Calculated properties

According to LAK ΔSCF on r2SCAN geometries, a hydroxyl's O at interstitial H (charge -1; with two electrons trapped on metals) in amorphous Ga2O3 (remark: a learned potential made the glass; without the cell's charged background, about 0.2 eV higher per unit of positive charge; some sites may ionize in a larger cell; most sites include a lasting rearrangement of the glass) has an avg. ΔBE(O 1s) (34 sites, vs. mean O BE of the defect-free film) of 0.82 eV, a lowest of 34 site-resolved oxygen 1s binding-energy shifts, with the oxygen mean in the defect-free film taken as zero of -0.07 eV, an O 1s chemical shift with respect to the average O 1s binding energy in the defect-free film, highest of 34 sites of 2.06 eV, a mean shift in O 1s core-electron binding energy (ΔCEBE) across the 29 sites whose first coordination shell is 2 Ga, measured from the O average in the defect-free film of 0.88 eV and a mean shift in O 1s core-electron binding energy (ΔCEBE) across the 3 sites whose first coordination shell is 3 Ga, measured from the O average in the defect-free film of 0.61 eV.
At the r2SCAN-D4//ωB97X-D3(BJ) level, the product complex of the gas-phase protolysis Mo((CH3)3CN)2(N(CH3)2)2 + CH3OH → Mo((CH3)3CN)2(N(CH3)2)(CH3O) + HN(CH3)2 (total electron spin 0) (remark: not checked against measurements) shows an enthalpy relative to the separated reactants at 298 K of -64.7 kJ mol⁻¹.
According to transition-state theory on RPBE with r2SCAN+rVV10's prefactor, a hafnium adatom on copper (110) (remark: the same calculation in r2SCAN+rVV10 missed its lab check on barriers; the adatom is metastable, as it's lower once it enters or rearranges the surface; the adatom is partly embedded, or the surface buckles under it; the prefactor is assumed, and may be tenfold off; only a scale, as the barrier is under 3 kT) has a surface exchange rate per path for the adatom at 25 °C of 9.8e+11 s⁻¹, a surface exchange rate per path for the adatom at 100 °C of 1.2e+12 s⁻¹, a surface exchange rate per path for the adatom at 250 °C of 1.5e+12 s⁻¹ and a surface exchange rate per path for the adatom at 400 °C of 1.6e+12 s⁻¹.
According to HSE06-D3(BJ)//r2SCAN+rVV10 with a CCSD(T) cluster correction, the etch step (*N)2(*NH)SiF + Cl(g) → (*N)2SiClF + *NH• (Cl• breaking the Si-N back bond (to *NH), from the Si side) on F/NH-terminated β-Si₃N₄(0001) (6.0 F/nm², 6.0 NH/nm²) (surface area of 1.50 nm² per cell) (remark: this method missed its lab check on barriers; a higher saddle may lie on the way; a lower path may exist; any barrier to the etchant's arrival is left out; semilocal DFT tends to lower or remove radicals' barriers; the saddle covers only a later part of the step; the saddle may be that of another motion; without the halogen atom's spin-orbit coupling) has a relative energy of the transition state, with the separated reactants as zero of 4.41 eV.
According to HSE06, the complex formed by F on the O site and an O-site vacancy in A-type La₂O₃ (charge -2, spin 3/2, on the O site with 6 La at a mean 2.73 Å and the O site with 4 La at a mean 2.39 Å, about Cs symmetry, nucleus: La with 6 O at 2.31 to 2.73 Å and 1 F at 2.96 Å, 3.83 Å from the atom with the most spin) (remark: hardly checked against measurements for such a metal; the ground state is unsure; the orbital term is left out, and may be large; the isotropic part lacks core polarization) has an isotropic part of the ¹³⁹La hyperfine tensor of 81.0 MHz and an anisotropic HF constant b of ¹³⁹La (defined by A∥ = a + 2b) of 8.66 MHz.
At the HSE06 level, the complex formed by S on the N site and an Al-site vacancy in wurtzite AlN (charge +1, spin 3/2, about Cs symmetry, nucleus: Al with 4 N at 1.88 to 1.90 Å, 1.9 Å from the atom with the most spin, mean of 2 alike) (remark: the ground state is unsure; the isotropic part lacks core polarization) shows a ²⁷Al Fermi contact coupling A_iso of -8.39 MHz and a ²⁷Al dipolar hyperfine coupling b (A∥ = a_iso + 2b) of 0.39 MHz.
According to rev-vdW-DF2, the reaction Co(tmeda)Cl2* → CoCl2* + tmeda* on Co/Si-terminated CoSi(100) precovered with 6.4 Cl per nm² (1.56 nm² cell, tmeda: tetramethylethylenediamine) (remark: this method missed its lab check on clean surfaces' barriers; the barrier may be far too high, as the path may not begin at the reactant's lowest pose; only an estimate, as no saddle converged) has an Ea from the adsorbed reactant of 0.71 eV.
According to rev-vdW-DF2//r2SCAN+rVV10, the reaction Cr(acac)* + F* + Sn(acac)2(g) → Cr(acac)2* + SnF(acac)(g) at a top Cr atom (originally bonded to 5 F) on CrF3(01-12) at its fivefold site (1.27 nm² cell) (remark: not checked against measurements; a state may be metastable; crowded by its periodic images; its electronic state is in doubt) has a ΔE_uptake of the ligand of -0.55 eV.
According to r2SCAN molecular dynamics, one impact of a neutral 5 eV F atom on Si(100)-(2×1):Br with one Br per dimer Si atom (normal incidence, impact parameter 0.93 Å to Br (2.1 Å above the top) and 0.70 Å to Si (at the top), slab at 0 K, depths below the host's highest atom, negative above it) (remark: one trajectory, not a mean) has a distance from the projectile to the nearest atom at 48.7 fs of 2.44 Å, a distance from the projectile to the nearest atom at 58.9 fs of 2.59 Å, a distance from the projectile to the nearest atom at 79.7 fs of 1.90 Å, a distance from the projectile to the nearest atom at 96.3 fs of 1.75 Å, a distance from the projectile to the nearest atom at 110.6 fs of 2.47 Å and a distance from the projectile to the nearest atom at 138.8 fs of 3.44 Å.
According to HISS, near-interface N_O plus F in an a-HfO₂/a-In₂O₃ stack (2.3 angstroms inside the In₂O₃ (amorphous) from interface 1) (remark: one site in one model; shallow levels aren't counted; includes a wider rearrangement of the stack) has a stable defect charge at EF − EV = 0, with EV that of a-In₂O₃ of 6 e and a stable charge state with the Fermi level at the conduction band minimum of a-In₂O₃ of 3 e.
According to HSE06 on r2SCAN+rVV10 geometries, Zn and Hf co-doped wurtzite Al₀.₆₇Sc₀.₃₃N (4.17% and 4.17% of cation sites, respectively) (fully relaxed, one Al₂₈Sc₁₆Hf₂Zn₂N₄₈ SQS, uniform switching through the layered hexagonal (P6_3/mmc) structure) has a calculated band gap (at the transition state) of 2.72 eV.
At the r2SCAN+rVV10 level, GaN(0001) with every outermost Ga singly capped (OH:H₂O = 3:1), after adsorptive uptake of 3.8 HF nm⁻² (surface area of 1.05 nm² per cell) (remark: a rebuilt layer, which a real surface needn't reach; the polar slab has an unscreened field; the starting surface has a lower form) shows a HOMO level of the slab's upper half relative to vacuum of -7.35 eV and a conduction band minimum of the slab's upper half relative to vacuum of -3.74 eV.
At the r2SCAN-D4/SMD//B3LYP-D4 level, the aqueous-phase hydrolysis of the Si-O linkage by water in the Si(GeH₃)₃-OH cluster representing SiGe (associative reaction in pure water with 3 more waters included explicitly) (remark: this method missed its lab check; in ωB97M-V/SMD it lies below a neighboring minimum, so is no barrier from that side; the vibrations don't confirm a saddle) shows a ΔG at 25 °C from the separated reactants to the first transition state (Si–O bond formation with hydrogen transfer) of 72.2 kJ mol⁻¹.
According to LAK on r2SCAN+rVV10 geometries, 2H-MoTe₂ (P63/mmc) substitutionally doped with niobium to 5.4×10²⁰ cm⁻³ (4.17% of the molybdenum sites) (bulk layered structure, periodically repeated neutral impurities, r2SCAN+rVV10 lattice of the pure host, spin-orbit coupling not included) (remark: not checked against measurements) has a number of valence-band holes per acceptor of 1.
At the RPBE//r2SCAN+rVV10 level, the etch step (*NH)(*O)SiF2 + H2O(g) → (*O)SiF2(OH) + *NH2 (H2O breaking the Si-N back bond; once the site has reacted with 1 HF) on amorphous Si2N2O with 1.7 NH2, 3.4 OH and 3.4 NH per nm² (at the Si that starts bonded to F at 1.58, F at 1.60, O at 1.62 and N at 1.68 Å, whose 1.68 Å bond breaks, 1.18 nm² cell) (remark: not checked against measurements; one patch of a glass that a learned potential made; one site of one small amorphous model; the surface is metastable, as it has a lower form) shows an E_ads of the reactant (negative if bound) of -0.25 eV.
At the PBEsol level, Nd-doped polar orthorhombic HfO₂ (Pca2₁) with Nd on 6.25% of cation sites and charge-compensating vacancies on 1.56% of O sites (biaxially strained (0%) (001) film, single Hf₃₀Nd₂O₆₃ SQS, coherent polarization reversal through the tetragonal structure) (remark: the same calculation in r2SCAN+rVV10 missed its lab check; the tetragonal structure is distorted; real films switch at far lower fields) shows an intrinsic Ec from the steepest slope of the path (forward) of 16.5 MV/cm and an Ec,int from the path's maximum slope, backward direction of 12.0 MV/cm.
According to transition-state theory on r2SCAN+rVV10, the reaction CH3* + H* → CH4(g) (recombinative desorption) at two neighbouring rebonded atoms at a step's foot (Si-CH3 and Ge-H) on otherwise H-covered Si(001)-2×1 with rebonded SB steps (4.73 nm² cell) (remark: this method missed its lab check on barriers; a state with two lone dangling bonds may have a lower, spin-polarized form) has a log10 of the rate constant in s⁻¹ at 400 °C of -6.6, a log10 of the rate constant in s⁻¹ at 600 °C of -2.0, a log10 of the rate constant in s⁻¹ at 800 °C of 0.9 and a log10 of the rate constant in s⁻¹ at 1000 °C of 2.9.
At the r2SCAN-D4//ωB97X-D3(BJ) level, gas-phase abstraction from Ti(CH₃)Cl₃ by atomic hydrogen to form Ti(CH₂)Cl₃ and H₂ (remark: the same calculation in ωB97M-V missed its lab check on activation energies) shows an enthalpy barrier at 298 K with respect to the free reactants on the doublet potential energy surface of -1.6 kJ mol⁻¹.
According to r2SCAN+rVV10, an isolated Ir adatom on Pt(111) under 3% biaxial compressive strain has a d_min(adatom–Pt) at the lowest-energy adsorption site of 2.47 Å, a perpendicular height over the clean surface's highest atom, in the most favorable site of 1.90 Å, a Bader charge at the most stable site of 0.15 e, an absolute value of the Hirshfeld-projected spin moment on the adatom, most stable site of 1.32 μ_B and a hcp−fcc hollow-site energy difference of 0.139 eV.
At the RPBE on r2SCAN geometries level, K on the Ta site in hexagonal AlCTa₂ (No. 194) (remark: not checked against measurements) shows a K impurity formation energy, referenced to bulk K and bulk Ta of 5.86 eV.
According to PBEsol + Kubo-Greenwood, tin atoms randomly occupying tantalum lattice sites in cubic Ta (No. 229) (N_defects/N_sites = 3.0/100, static ions, directional average) has a residual (zero-temperature) resistivity of 19.9 μΩ-cm and a residual resistivity per unit defect concentration of 6.6 μΩ cm per % of sites.
At the RPBE//r2SCAN+rVV10 level, the reaction Cu(acnac)2* + 2 H* (on O) → Cu vacancy holding 2 H + Cu(acnac)2(g) (acnac = 4-iminopent-2-en-2-olate) at a top Cu atom (originally bonded to 3 O) on clean CuO(111) surface (surface area of 1.39 nm² per cell) (remark: not checked against measurements; a state may be metastable; another spin state is close in energy; includes a change of distant moments; its electronic state is in doubt; r2SCAN+rVV10 distorts this crystal's cell) shows an E_des of the etch product of -0.80 eV.
According to DD-PBE0 on HSE06 geometries, the complex formed by Mg on the B site and a B-site vacancy in cubic BN (No. 216) (charge -1, spin 1/2, about C1 symmetry, nucleus: B with 4 N at 1.50 to 1.58 Å, 1.53 Å from the atom with the most spin) (remark: the ground state is unsure) has a ¹¹B isotropic HFCC of -16.1 MHz, a ¹¹B anisotropic hyperfine constant b (A∥ = a + 2b) of 2.44 MHz, a ¹¹B nuclear quadrupole coupling eQV_zz/h of -0.65 MHz and a site spin magnetisation (Voronoi-cell integration) of -0.006 electrons.
According to ωB97M-V/SMD//B3LYP-D4, the Si–Si oxidation reaction between the HO₂⁻ anion and the Si(SiH₃)(OH)₂–SiH₃ molecular cluster model of silicon in water (1 M etchant, +2 explicit H2O, multi-step oxidation) (remark: this method missed its lab check) has a relative electronic energy of the pre-reactive complex (separated reactants set to zero) of -75.8 kJ mol⁻¹, a relative electronic energy of TS1 (Si–O bond forming, separated reactants = 0) of -52.6 kJ mol⁻¹, an electronic energy of INT (adduct) relative to infinitely separated reactants of -73.7 kJ mol⁻¹, a ZPE-uncorrected electronic energy of TS2 relative to separated reactants, Si-O forming, Si-Si and O-O breaking plus H transfer of -56.1 kJ mol⁻¹ and a ΔE_elec of the product complex vs. separated reactants of -621.4 kJ mol⁻¹.